Within r2SCAN + SOC, p-type transport in Sr3Pt2O6 in No. 15 (remark: The holes are so heavy that they may hop rather than move in bands, which the calculation assumes) is found to have a thermoelectric power (TEP) at 600 K with doping of 1e+18 per cubic centimetre of 763 μV/K, a thermoelectric power (TEP) at 600 K with doping of 1e+19 per cubic centimetre of 565 μV/K, a thermoelectric power (TEP) at 600 K with doping of 1e+20 per cubic centimetre of 366 μV/K and a thermoelectric power (TEP) at 600 K with doping of 1e+21 per cubic centimetre of 169 μV/K.
Within r2SCAN + SOC, holes in Nb2Rh2GaSb in I-42d (remark: The undoped crystal's own electrons and holes change the coefficient by 10 μV/K or more up to 10¹⁸ per cm³ at 600 K and up to 10¹⁹ at 900 K, and the second set's often at heavier doping and lower temperature too. Those values, of which some even have their sign reversed, hang on the gap, and on giving electrons and holes the same relaxation time. HSE06 gives these bands a gap of 0.91 eV) is found to have a thermoelectric power (TEP) at 600 K with doping of 1e+18 per cubic centimetre of 400 μV/K, a thermoelectric power (TEP) at 600 K with doping of 1e+19 per cubic centimetre of 393 μV/K, a thermoelectric power (TEP) at 600 K with doping of 1e+20 per cubic centimetre of 213 μV/K and a thermoelectric power (TEP) at 600 K with doping of 1e+21 per cubic centimetre of 103 μV/K.
Within r2SCAN + SOC, p-type transport in Ba2NbN3 in No. 15 is found to have a thermoelectric power (TEP) at 600 K with doping of 1e+18 per cubic centimetre of 767 μV/K, a thermoelectric power (TEP) at 600 K with doping of 1e+19 per cubic centimetre of 569 μV/K, a thermoelectric power (TEP) at 600 K with doping of 1e+20 per cubic centimetre of 372 μV/K and a thermoelectric power (TEP) at 600 K with doping of 1e+21 per cubic centimetre of 187 μV/K.
Within r2SCAN + SOC, conduction-band electrons in MgSb2Te4 in No. 166 (remark: The undoped crystal's own electrons and holes change the coefficient by 10 μV/K or more up to 10¹⁸ per cm³ at 600 K and up to 10¹⁹ at 900 K, and the second set's often at heavier doping and lower temperature too. Those values hang on the gap, and on giving electrons and holes the same relaxation time. r2SCAN usually makes a gap too narrow. HSE06 gives these bands a gap of 0.48 eV) is found to have a thermoelectric power (TEP) at 600 K with doping of 1e+18 per cubic centimetre of -361 μV/K, a thermoelectric power (TEP) at 600 K with doping of 1e+19 per cubic centimetre of -306 μV/K, a thermoelectric power (TEP) at 600 K with doping of 1e+20 per cubic centimetre of -203 μV/K and a thermoelectric power (TEP) at 600 K with doping of 1e+21 per cubic centimetre of -104 μV/K.
P-type transport in HfS2 in No. 166 was studied in HSE06 + SOC, where its thermoelectric power (TEP) at 600 K with doping of 1e+18 per cubic centimetre equals 671 μV/K, its thermoelectric power (TEP) at 600 K with doping of 1e+19 per cubic centimetre equals 472 μV/K, its thermoelectric power (TEP) at 600 K with doping of 1e+20 per cubic centimetre equals 275 μV/K and its thermoelectric power (TEP) at 600 K with doping of 1e+21 per cubic centimetre equals 98 μV/K.
P-type transport in beta-V2O5 was studied in HSE06 + SOC, where its thermoelectric power (TEP) at 600 K with doping of 1e+18 per cubic centimetre equals 810 μV/K, its thermoelectric power (TEP) at 600 K with doping of 1e+19 per cubic centimetre equals 612 μV/K, its thermoelectric power (TEP) at 600 K with doping of 1e+20 per cubic centimetre equals 414 μV/K and its thermoelectric power (TEP) at 600 K with doping of 1e+21 per cubic centimetre equals 222 μV/K.
Within HSE06 + SOC, conduction-band electrons in Sr2Ta2O7 in No. 36 is found to have a thermoelectric power (TEP) at 600 K with doping of 1e+18 per cubic centimetre of -591 μV/K, a thermoelectric power (TEP) at 600 K with doping of 1e+19 per cubic centimetre of -394 μV/K, a thermoelectric power (TEP) at 600 K with doping of 1e+20 per cubic centimetre of -203 μV/K and a thermoelectric power (TEP) at 600 K with doping of 1e+21 per cubic centimetre of -74 μV/K.
Within r2SCAN + SOC, p-type transport in Rh2O3(II) (remark: The undoped crystal's own electrons and holes change the coefficient by 10 μV/K or more up to 10¹⁸ per cm³ at 600 K and up to 10¹⁹ at 900 K, and the second set's often at heavier doping and lower temperature too. Those values, of which some even have their sign reversed, hang on the gap, and on giving electrons and holes the same relaxation time. r2SCAN usually makes a gap too narrow. HSE06 gives these bands a gap of 2.53 eV) is found to have a thermoelectric power (TEP) at 600 K with doping of 1e+18 per cubic centimetre of 807 μV/K, a thermoelectric power (TEP) at 600 K with doping of 1e+19 per cubic centimetre of 622 μV/K, a thermoelectric power (TEP) at 600 K with doping of 1e+20 per cubic centimetre of 424 μV/K and a thermoelectric power (TEP) at 600 K with doping of 1e+21 per cubic centimetre of 232 μV/K.